Computed values

harmonic transition-state theory on optB88-vdW//rev-vdW-DF2 gives the splitting of SiH3CH3* into CH3* and SiH3* on the silicon-terminated (110) face of Mo3Si already carrying 17.7 adsorbed fluorine atoms per square nanometer (lateral cell area: 1.35 nm²) (remark: the same calculation in rev-vdW-DF2 missed its lab check on clean surfaces' barriers; the surface itself rearranges; the layer rearranges into a higher form than its reference, and a lower one may exist; only an estimate, as no saddle converged) a log₁₀ of the forward rate constant kf (s⁻¹) at 200 °C of -31.3, a log₁₀ of the forward rate constant kf (s⁻¹) at 300 °C of -24.1, a log₁₀ of the forward rate constant kf (s⁻¹) at 400 °C of -19.0, a log10 kb (s⁻¹ per site, unit coverages) at 300 °C of 2.4 and a log₁₀ of the reaction probability per gas-surface collision at 300 °C, without blocking by the layer of -35.8. HSE06 on r²SCAN geometries predicts that cubic SrTiO3 (Pm-3m) doped with Ge on 6.25% of the Ti sites (1.0×10²¹ cm⁻³) (periodic dopants in charge state q = 0, undoped lattice parameters from r2SCAN, w/o SOC) (remark: not checked against measurements) has a number of itinerant carriers in the host bands per dopant of 0.00, a calculated host Eg without dopants of 3.306 eV and a calculated doped-supercell band gap (filled to empty bands, sampled k-points) of 3.345 eV. r²SCAN with HSE06 band edges predicts that a substitutional C impurity at the S site in sphalerite (ZnS) (chemical potentials referenced to the elemental phases) (remark: not checked against measurements) has a defect formation energy with EF halfway between the VBM and CBM of 5.74 eV and a preferred defect charge q with the electron chemical potential at mid-gap of -1 e. rev-vdW-DF2 gives an ordered monolayer of the carboxylic acid C12H22O2 (R-COOH → RCOO* + H*, R = undec-10-enyl, H* on a surface anion) on pristine m-ZrO2(-111) (4.51 molecules/nm², 2 per cell) (remark: this kind of calculation missed its lab check) a film thickness from the topmost atom of the uncoated substrate to the topmost atom of the monolayer, ignoring hydrogen of 12.3 Å. r²SCAN+rVV10//rev-vdW-DF2 predicts that Al(iPr-amd)(CH3)2 adsorbed on Cu(111) (iPr-amd: N,N'-diisopropylacetamidinate) (remark: the same calculation in rev-vdW-DF2 missed its lab check on binding energies) has a G_ads (harmonic), 10 Pa, 200 °C of 0.17 eV. r²SCAN+rVV10 gives the band of the Ga-O stretch of O bonded to Ga and Zn (mixed with the motion of the slab's own bonds; Zn-O stretch of O bonded to Ga and Zn; one mode per cell) at the reacting site after the step O-H* + O-ZnEt* → (O)2Zn* + C2H6 (earlier: ZnEt2 binds at O-H and loses Et as C2H6) on amorphous InGaZnO4 with 6.9 OH per nm² (1.2 nm² cell) (remark: one small patch, and a learned potential made the glass; the product may have lower forms) a bond length averaged over the stretching bonds of 1.822 Å, an axial component of the bond's Cartesian interatomic force constant of 16.2 eV/Å² and a contribution of the assigned motion to the band of 40 %. DFT-PBEsol gives AlCo (No. 221) (relaxed [111] tensile loading at a fixed hydrostatic pressure of −2 GPa, stress and strain measured from equilibrium at that pressure) a true stress σ at a tensile strain of 15% of 26.2 GPa, a true stress σ at a tensile strain of 17.5% of 27.2 GPa, a true stress σ at a tensile strain of 20% of 27.8 GPa, a true stress σ at a tensile strain of 22.5% of 28.2 GPa, a true stress σ at a tensile strain of 25% of 28.3 GPa and a true stress σ at a tensile strain of 27.5% of 28.1 GPa. HISS gives interstitial H near the HfO2/Si(001) interface (0.1 Å into the amorphous HfO2 from interface 2, the lower (001) face of Si against HfO2, bonded to 2 Si at charge +1, bonded to 1 Si at charge -1) (remark: one site in one model; shallow levels aren't counted) a stable charge state at the Si VBM of 1 e and an equilibrium charge state at EF = EC in Si of -1 e. RPBE//r²SCAN+rVV10 predicts that the ligand transfer F* + B(CH3)3 → CH3* + BF(CH3)2, which hands CH3 to a top Al atom (originally bonded to 2 O and 2 F) on amorphous Al2O3 with 7.2 F/nm² (A = 1.11 nm² per surface cell) (remark: not checked against measurements; one patch of a glass that a learned potential made; the surface is metastable, as it has a lower form) has an E_ads before reaction (negative = bound) of 0.29 eV, an overall reaction energy, separated reactants to separated products of 0.26 eV, a reaction energy from the separated reactants to the adsorbed products, before desorption of 0.66 eV and a desorption energy of the volatile product of -0.40 eV. HSE06 on r²SCAN geometries gives interstitially incorporated Ni in amorphous Si4O5N2 (most stable site in each amorphous cell, cell-averaged) (remark: not checked against measurements; a learned potential made the glass) a (2+/+) charge transition level above the VBM of 1.14 eV, a (+/0) charge transition level above the VBM of 2.84 eV and a (0/−) charge transition level above the VBM of 3.10 eV. rev-vdW-DF2 gives the reaction CH3OH* → CH2OH* + H* on Ru(10-15) precovered with 5.9 C2H5 per nm² (1.35 nm² cell) (remark: this method missed its lab check on clean surfaces' barriers; the layer has a lower arrangement that the search missed; the barrier may be too high, as the path starts above the reactants' lowest state; the layer rearranges into a higher form than its reference, and a lower one may exist; the search may have missed a lower arrangement of the layer) an Ea from the adsorbed reactant of 1.12 eV, a transition-state energy referenced to the vapour-phase reactant of 0.59 eV and a change in apparent activation energy relative to the clean surface, both measured from the gas phase of 1.20 eV. B3LYP-D4/C-PCM with no outer waters predicts that [Ti(C4H3O5)(OH)3]²⁻(aq) (distorted octahedral, singlet, ligand bound by 1 alcohol O and 2 carboxyl O; ligand, in any protonation state: L-malate) has a length of the Ti–O bond to the ligand's alcohol group of 1.914 Å, a length of the shortest bond between Ti and a carboxyl O of the ligand of 2.161 Å, a maximum bond length d(Ti–O) to the ligand's carboxyl oxygen of 2.169 Å, a shortest Ti–OH bond length of 1.881 Å and a longest Ti–OH bond of 1.895 Å. DFT-r2SCAN predicts that an extra Ru atom in amorphous MgAl2O4 (charge +1, mean over cells' lowest sites) (remark: this method missed its lab check; a learned potential made the glass) has a d_min(Ru–X), X = any neighbouring atom of 2.21 Å. r²SCAN+rVV10 predicts that an antiparallel bilayer of Sb2Te3 sliding from AbCaB CbAcB to AbCaB AcBaC stacking (site letters run upward through the stack, cations lowercase and anions uppercase) (remark: not checked against measurements) has a monolayer (1L) 2D stiffness C11 of 67.8 N/m and a monolayer (1L) 2D stiffness C12 of 17.3 N/m. rev-vdW-DF2 predicts that the reaction Ir(MeCp)(cod)* + O* → Ir(cyclo[CCH2CH2CHCHCH2CH2CH])(MeCp)* + OH* on Ir(211) precovered with 7.7 O per nm² (1.82 nm² cell, cod: 1,5-cyclooctadiene) (remark: this method missed its lab check on clean surfaces' barriers; it binds differently on the clean surface; the clean surface's cell may differ in width) has a change in apparent activation energy relative to the clean surface, both measured from the gas phase of 3.19 eV. ωB97X-D3(BJ) predicts that the ligand-exchange pathway from SiBr4 + SiH2I2 to SiBr3I + SiH2BrI in the gas phase has an activation entropy ΔS‡ at 298 K and 1 bar for the singlet pathway from isolated reactants of -172.7 J/(mol K) and a zero-point energy correction to the activation enthalpy from separated reactants (singlet pathway) of 0.7 kJ/mol. LAK on r²SCAN geometries gives an O atom (bonded to 2 In and 1 Zn; to 3 In and 1 Zn without the defect; 3.27 Å from the defect) at interstitial H (charge -1; as a hydroxyl; nearest metals Zn at 2.4 Å, Zn at 2.5 Å, Ga at 2.5 Å, In at 2.8 Å and Ga at 3.0 Å) in amorphous InGaZnO_x (In/Ga/Zn molar ratio 2/1/3) (remark: such values missed their lab check; a learned potential made the glass; metals trap two of the electrons, and in HSE06 such forms are almost never as stable as charge +1; includes a lasting rearrangement of the glass) a ¹⁷O NMR quadrupolar coupling parameter C_Q of 3.69 MHz. LAK on r²SCAN geometries predicts that an O atom (bonded to 3 In and 1 Zn; 3.42 Å from the defect) at an O vacancy (charge 0; the missing O was bonded to 4 In; nearest metals In at 2.0 Å, In at 2.0 Å, In at 2.5 Å, In at 2.6 Å and In at 3.3 Å) in amorphous In-Zn oxide (In:Zn = 2:1) (remark: such values missed their lab check; a learned potential made the glass; it may ionize in a larger cell; includes a lasting rearrangement of the glass) has a ¹⁷O NMR quadrupolar coupling parameter C_Q of 2.31 MHz. harmonic transition-state theory on r²SCAN+rVV10//rev-vdW-DF2 gives the reaction cyclo[C(CH3)(NCH3)N(CH3)SiH]* → SiHC(CH3)(NCH3)2* on Ni(111) (remark: the same calculation in rev-vdW-DF2 missed its lab check on barriers; only an estimate, as no saddle converged; further bonds break past the saddle) a log₁₀ of the forward rate constant kf (s⁻¹) at 200 °C of -6.7, a log₁₀ of the forward rate constant kf (s⁻¹) at 300 °C of -3.3, a log₁₀ of the forward rate constant kf (s⁻¹) at 400 °C of -0.9 and a decadic logarithm of the backward rate coefficient in s⁻¹ at 300 °C of 2.9. PBEsol on HSE06 geometries gives a substitutional Si impurity at the Al site complexed with a substitutional Ti impurity at the Al site in AlN (charge -1, spin 3/2, about C1 symmetry, nucleus: Ti with 4 N at 2.07 to 2.24 Å, part of the defect and with the most spin) (remark: not checked against measurements) a nuclear quadrupole coupling constant CQ of ⁴⁷Ti of 23.6 MHz. LAK on r²SCAN geometries gives 3C-SiC (F-43m) with Pb on 1.56% of the Si sites (7.6×10²⁰ cm⁻³) (periodic array of neutral dopants, at the undoped r2SCAN lattice, no spin-orbit coupling) (remark: not checked against measurements) a ΔE on doping of the lowest split VBM level of -0.311 eV, a spectral weight of the lowest VBM-derived level of 15 %, a change in energy with doping of the next-to-lowest level arising from valence band edge splitting of 0.059 eV and a second-lowest-sublevel spectral weight of the split valence band edge Ev of 82 %. DFT-HSE06 gives an O vacancy near the interface of amorphous ZrO2 on amorphous Al2O3 (0.6 Å into the amorphous ZrO2 from interface 1, total charge 0, reaction: the O vacancy + H2 → 2 H on its cations) (remark: one path at one site in one model; the H2 is bound to the site; an end point may not be fully relaxed; more than one step, with one saddle converged; not checked against measurements) an apparent reaction barrier measured from the isolated neutral site and gaseous H2 of 0.58 eV. rev-vdW-DF2 predicts that an ordered monolayer of C6H6O (R-OH → RO* + H*, R = phenyl, H* on a surface anion) on pristine (110) surface of rutile TiO2 (5.23 molecules/nm², 2 per cell) (remark: this kind of calculation missed its lab check; sensitive to the slab's thickness; not every molecule is bonded to the surface; protons moved, so the layer isn't quite the equation's product) has a film thickness from the topmost atom of the uncoated substrate to the topmost atom of the monolayer, ignoring hydrogen of 5.5 Å. LAK on r²SCAN geometries predicts that an O atom (bonded to 2 In and 2 Zn at 2.02 to 2.33 Å) in amorphous In-Zn oxide (In:Zn = 1:2) (defect-free, quenched sample 3) (remark: such values missed their lab check; a learned potential made the glass) has a ¹⁷O NMR quadrupolar coupling parameter C_Q of 1.56 MHz. HISS + transition-state theory with r²SCAN prefactors gives vacant O site in amorphous In–Ga oxide (In:Ga = 1:1) (model 2 (180 atoms/cell)) (remark: a learned potential made the glass; not checked against measurements; corrected for the glass's own relaxation) an Ea from an Arrhenius fit of the defect diffusivity over 100–400 °C, charge state +2 of 1.62 eV and a lg(D0 / cm² s⁻¹), charge state +2, Arrhenius fit over 100–400 °C of 0.3. DD-r²SCAN predicts that a substitutional As atom complexed with H in an interstitial position in cubic diamond (C) (spin state with total moment 1 μB for defect charge +1 and 0 μB for defect charge 0, metastable form of the defect at charge +1) (remark: the pair isn't bound at some charges) has a (+/0) charge transition level above the VBM of 2.16 eV and a (+/0) charge transition level below the CBM of 3.43 eV. r²SCAN ΔSCF on r²SCAN+rVV10 geometries predicts that a C atom (bonded to 2 C and F, and to Mg of the surface) of intact adsorbed hexafluorobutadiene on pristine MgO (100) facet (surface coverage 0.71 nm⁻²) (remark: its lab check passed, but had no case like this; at best metastable, as a reacted form is lower) has a C 1s BE (vs. E_vac of the adsorbate-free surface, one-point calibration to experiment) of 290.21 eV. RPBE on rescaled r²SCAN geometries predicts that a free-standing (100) slab, 1.03 nm thick, of Ta2Si (No. 140) (10 atomic planes, both outermost planes Si, [001] transport at 300 K) (remark: not checked against measurements) has a G_ball/W (ΔEF = -0.2 eV) of 7.47 G₀/nm, a G_ball/W (ΔEF = -0.1 eV) of 7.53 G₀/nm, a G_ball/W (ΔEF = +0.1 eV) of 6.87 G₀/nm and a G_ball/W (ΔEF = +0.2 eV) of 7.18 G₀/nm. PW6B95-D3(BJ)//ωB97X-D3(BJ) predicts that the pre-reaction complex of the gas-phase protolysis TaBr5 + (CH3)2NNH2 → Ta(CH3N(CH3)NH)Br4 + HBr (calculated as a singlet) (remark: not checked against measurements) has an enthalpy at 298 K with respect to the infinitely separated reactants of -109.3 kJ/mol. HSE06 on r²SCAN+rVV10 geometries predicts that polar orthorhombic (Pca21) Hf0.5Zr0.5O2 with uncompensated vacancies on 1.56% of the O sites (clamped to the polar phase's (111) plane at 0% biaxial strain, in its own lowest orientation, one quasi-random Hf16Zr16O63 cell) (remark: not checked against measurements) has a ΔE_HOMO relative to the polar Pca2_1 film, aligned at the anions of -0.01 eV and an anion-aligned conduction band edge, with the polar Pca21 film's conduction band edge as zero of 0.00 eV. PBEsol ΔSCF on r²SCAN+rVV10 geometries gives a C atom (in C8H19HfO3; bonded to O and 3 C; one of 2 alike) of the adsorbed product of the step O-Hf(OtBu)3* + H2O → O-Hf(OH)(OtBu)2* + tBuOH (earlier: Hf(OtBu)4 binds at O-H and loses OtBu as tBuOH) on monoclinic HfO2(-111) hydroxylated to 2.3 bridged and 2.3 terminal OH groups/nm² (surface coverage 0.76 nm⁻²) (remark: not checked against measurements; the product may have lower forms) a core-level C 1s binding-energy shift (relative to C bonded to O and 3 C in gaseous Hf(OtBu)4) of 0.15 eV. DFT-r2SCAN predicts that a vacancy of Sb next to interstitial H in zinc-blende GaSb (F-43m) (charge 0, atom: Sb with 4 Ga at 2.61 to 2.69 Å, 4.4 Å from the defect) has a QTAIM atomic charge of Sb in the ground state of -0.31 e and a Bader charge difference Δq of Sb (defective minus pristine crystal) of 0.00 e.